Within RPBE at r²SCAN's lattice, a H–Si defect pair (H(i)–Si(Ga)) in ZB GaAs (charge 0, C3v symmetry, local vibrational mode: the 2nd highest of 3, a bend or wag of H across its bond to Si, 2-fold degenerate) is found to have a harmonic wavenumber (64-site cell, one k-point) of 862 cm-1.

Within CCSD(T)//ωB97X-D3(BJ), the OsF2 + O channel of gas-phase OsOF2 dissociation (remark: not checked against measurements; some of this molecule's thresholds have a large triples correction) is found to have a bond dissociation energy at 0 K of 5.63 eV.

The reaction MoO2Cl2 → MoO2Cl* + Cl* at a full inhibitor layer of butanethiol (bound by BuSH + OH* → C4H9S* + H2O; 3.3 per nm²), less one molecule per cell, on amorphous HfO2 with 6.7 OH per nm² (1.19 nm² cell, gas at 10 Pa) was studied in transition-state theory on rev-vdW-DF2//r²SCAN+rVV10 (remark: not checked against measurements; from a constrained structure, not a true saddle; in the adsorbed product the ligand only bridges to the surface; one patch of a glass that a learned potential made; the product can fall back, so it assumes a further step that takes 1 s; with estimated vibrations), where its log10 of the net rate per site in s⁻¹, ignoring competing reactions (250 °C) equals -4.2, its log10 of the net rate per site in s⁻¹, ignoring competing reactions (400 °C) equals -6.3 and its log10 of the net rate per site in s⁻¹, ignoring competing reactions (550 °C) equals -7.7.

ZrO2 in space group Pca2₁ (No. 29) (film constrained in plane to the (001) net of the polar phase, biaxially strained by -2%, in its own energetically favored orientation) was studied in r²SCAN+rVV10, where its effective coordination number of Zr equals 6.7, its mean bond length of Zr equals 2.146 Å, its effective coordination number of O equals 3.4 and its mean bond length of O equals 2.144 Å.